Computed values

According to ωB97M-V//ωB97X-D3(BJ), the gas-phase ion-pair formation e⁻ + WO2Me2 → WO2Me⁻ + CH3⁺ + e⁻ (remark: not checked against measurements) has a 0 K thermochemical limit for the reaction of 11.29 eV.

According to PBE0-D3(BJ)//ωB97X-D3(BJ), the gas-phase dissociative electron attachment e⁻ + n-C4H10 → C2H5⁻ + C2H5 (parent molecule: butane) (remark: not checked against measurements) has a 0 K thermochemical limit for the reaction of 3.94 eV.

At the ωB97M-V//ωB97X-D3(BJ) level, the gas-phase reaction e + TaO(NH2) → Ta(NH2) + O⁺ + 2e (remark: not checked against measurements; spin-contaminated) shows a 0 K thermochemical limit for the reaction of 21.65 eV.

At the B2GP-PLYP-D3(BJ)//ωB97X-D3(BJ) level, the gas-phase dissociative electron attachment e⁻ + Et2S2 → CH3CH2SSCH2⁻ + CH3 (parent molecule: diethyl disulfide) (remark: not checked against measurements) shows a 0 K thermochemical limit for the reaction of 1.89 eV.

At the CCSD(T)//ωB97X-D3(BJ) level, the gas-phase dissociative ionization e⁻ + PbF → Pb + F⁺ + 2 e⁻ (remark: not checked against measurements; an atom's spin-orbit lowering may be too small) shows a 0 K thermochemical limit for the reaction of 21.44 eV.

At the ωB97M-V//ωB97X-D3(BJ) level, the gas-phase reaction e + C2H5Br → C2H5 + Br⁺ + 2e (parent molecule: bromoethane) shows a 0 K thermochemical limit for the reaction of 14.62 eV.

According to ωB97M-V//ωB97X-D3(BJ), the gas-phase ion-pair formation e⁻ + AlF3(thf) → AlF3⁻ + THF⁺ + e⁻ (thf: tetrahydrofuran) (remark: not checked against measurements) has a 0 K thermochemical limit for the reaction of 10.06 eV.

According to r2SCAN-D4//ωB97X-D3(BJ), the Ti⁻ + Br channel of DEA to gaseous TiBr (remark: not checked against measurements; includes a large, rough spin-orbit shift) has a 0 K thermochemical limit for the reaction of 3.70 eV.

According to B2GP-PLYP-D3(BJ)//ωB97X-D3(BJ), the gas-phase dissociative electron attachment e⁻ + HfCl4(PMe3) → HfCl3(PMe3)⁻ + Cl (remark: not checked against measurements; a ground state's spin is unsure) has a 0 K thermochemical limit for the reaction of 4.45 eV.

At the PBE0-D3(BJ)//ωB97X-D3(BJ) level, the gas-phase ion-pair formation e⁻ + C4F10 → CF3CFCF2CF3⁺ (rearranged) + F⁻ + e⁻ (parent molecule: decafluorobutane) (remark: not checked against measurements) shows a 0 K thermochemical limit for the reaction of 11.00 eV.

According to ωB97M-V//ωB97X-D3(BJ), H⁻ formation from gaseous CoH(CO)2 by electron-induced ion-pair dissociation, leaving Co(CO)2⁺ (remark: not checked against measurements) has a 0 K thermochemical limit for the reaction of 8.13 eV.

According to B2GP-PLYP-D3(BJ)//ωB97X-D3(BJ), the gas-phase DI process e⁻ + PCl2(NCO) → 2e⁻ + PCl2⁺ + NCO (remark: not checked against measurements) has a 0 K thermochemical limit for the reaction of 12.24 eV.

At the ωB97M-V//ωB97X-D3(BJ) level, the gas-phase dissociative ionization e⁻ + Ti(CF3)(OMe)3 → Ti(CF3)(OMe)2⁺ (rearranged) + OCH3 + 2 e⁻ (remark: not checked against measurements) shows a 0 K thermochemical limit for the reaction of 10.11 eV.

At the PBE0-D3(BJ)//ωB97X-D3(BJ) level, the GeCl2(NSi2H6) + Cl⁻ channel of DEA to gaseous GeCl3(NSi2H6) (remark: not checked against measurements) shows a 0 K thermochemical limit for the reaction of 0.32 eV.

According to r2SCAN-D4//ωB97X-D3(BJ), the gas-phase dissociative electron attachment e⁻ + RhMe3 → RhMe2 + CH3⁻ (remark: not checked against measurements) has a 0 K thermochemical limit for the reaction of 2.58 eV.

According to CCSD(T)//ωB97X-D3(BJ), the gas-phase ion-pair formation e⁻ + HfMeCl3 → HfCl3⁺ + CH3⁻ + e⁻ (remark: not checked against measurements) has a 0 K thermochemical limit for the reaction of 11.08 eV.

At the ωB97M-V//ωB97X-D3(BJ) level, the gas-phase reaction e + NHF2 → NF2 + H⁺ + 2e (remark: not checked against measurements) shows a 0 K thermochemical limit for the reaction of 16.55 eV.

According to ωB97M-V//ωB97X-D3(BJ), the gas-phase dissociative electron attachment e⁻ + B2(OH)4 → HOBB(OH)2 + OH⁻ (parent molecule: tetrahydroxydiboron) (remark: not checked against measurements) has a 0 K thermochemical limit for the reaction of 4.63 eV.

According to B2GP-PLYP-D3(BJ)//ωB97X-D3(BJ), the gas-phase dissociative electron attachment e⁻ + TiCp → Ti + Cp⁻ (remark: not checked against measurements; a ground state's spin is unsure) has a 0 K thermochemical limit for the reaction of 1.66 eV.

According to CCSD(T)//ωB97X-D3(BJ), electron-impact cracking of AlCl2(AsH3) gas to AlCl(AsH3)⁺ + Cl + 2e⁻ (remark: not checked against measurements) has a 0 K thermochemical limit for the reaction of 11.02 eV.

According to CCSD(T)//ωB97X-D3(BJ), the gas-phase dissociative electron attachment e⁻ + SnMeBr → SnMe + Br⁻ (remark: not checked against measurements) has a 0 K thermochemical limit for the reaction of 0.15 eV.

At the B2GP-PLYP-D3(BJ)//ωB97X-D3(BJ) level, the gas-phase dissociative ionization e⁻ + VCl3(OEt) → VCl2(OEt)⁺ + Cl + 2 e⁻ (remark: not checked against measurements) shows a 0 K thermochemical limit for the reaction of 11.40 eV.

According to B2GP-PLYP-D3(BJ)//ωB97X-D3(BJ), the gas-phase ion-pair formation e⁻ + PhPO3H2 → Ph⁺ + PO(OH)2⁻ + e⁻ (parent molecule: phenylphosphonic acid) (remark: not checked against measurements) has a 0 K thermochemical limit for the reaction of 10.21 eV.

According to r2SCAN-D4//ωB97X-D3(BJ), the gas-phase dissociative electron attachment e⁻ + SiF3(NHtBu) → SiF2(NHtBu)⁻ + F (remark: not checked against measurements) has a 0 K thermochemical limit for the reaction of 5.34 eV.